orthorhombic GaLuO3
functional: r2SCAN meta-GGA
magnetic moment: 0.00 μB/atom

GaO2H (No. 29)
functional: r2SCAN meta-GGA
density: 5.42 g/cm³
energy above competing phases: 19 meV/atom
cohesive energy: 4.42 eV/atom
experimental value: GaO2H (orthorhombic, Pnma): density 5.23 g/cm³ (298 K)

FeMn4Sb4As (No. 15)
functional: r2SCAN meta-GGA
formation energy: -0.18 eV/atom

Mn2CuGa (P4/nmm)
functional: r2SCAN+rVV10
volume: 13.4 Å³/atom

CaTa2NbO6 (Immm)
functional: r2SCAN meta-GGA
volume: 12.1 Å³/atom

elpasolite YNaCs2F6 (No. 225)
functional: PBE0
calculated least direct gap: 9.89 eV
density: 4.32 g/cm³
energy above competing phases: -18 meV/atom

LiNbF6 (P42/m)
functional: r2SCAN meta-GGA
density: 2.80 g/cm³
cohesive energy: 4.99 eV/atom

Cs2HgCrS4 (I-4)
functional: DFT (PBE)
calculated band gap: 0.07 eV

Mg2Cu2Se2S (No. 160)
functional: HSEsol
calculated least direct gap: 1.72 eV
density: 4.59 g/cm³
energy above competing phases: 70 meV/atom

Cu2Mn3Te4 (I-42m)
functional: r2SCAN+rVV10
volume: 25.5 Å³/atom

K2MgC2O6 (No. 186)
functional: r2SCAN+rVV10
formation energy: -2.08 eV/atom

Re-Ru-Rh compound ReRuRh (No. 63)
functional: r2SCAN meta-GGA
volume: 13.9 Å³/atom

LiBeAs (lithium beryllium arsenide) (No. 129)
functional: r2SCAN+rVV10
magnetic moment: 0.00 μB/atom

Re2Mo3B4C3 (No. 187)
functional: r2SCAN meta-GGA
bulk modulus: 356 GPa

BeAg2SiS4 (No. 82)
functional: r2SCANh
volume: 19.1 Å³/atom

BaLaTiMoO6 (C2/m)
functional: r2SCAN meta-GGA
density: 6.64 g/cm³
cohesive energy: 6.46 eV/atom

K2NiO2 (potassium nickel oxide) (No. 139)
functional: r2SCAN meta-GGA
calculated least direct gap: 2.00 eV

Ruddlesden-Popper Al2Sm2SrO7
functional: DFT (PBE)
remark: 4f moments left out
magnetic moment: 0.00 μB/atom

CeB4C2 (No. 139)
functional: DFT (PBE)
bulk modulus: 232 GPa

NaClO4 (No. 88)
functional: HSE06 hybrid DFT
calculated band gap: 7.47 eV

KCuHfSe3 (potassium copper hafnium selenide) (No. 63)
functional: HSE06 hybrid DFT
volume: 24.4 Å³/atom

Fe2MoO4 (iron molybdenum oxide) (No. 28)
functional: r2SCAN meta-GGA
density: 5.87 g/cm³
energy above competing phases: 91 meV/atom
cohesive energy: 5.39 eV/atom
states at Fermi level: 0.49 per eV per atom

La2Se3 (lanthanum selenide) (No. 164)
functional: HSE06 hybrid DFT
calculated least direct gap: 2.59 eV
experimental value: La2Se3 (I-43d): band gap 2.3 eV

Eu-Ag-In compound EuAgIn (No. 44)
functional: r2SCAN meta-GGA
bulk modulus: 49 GPa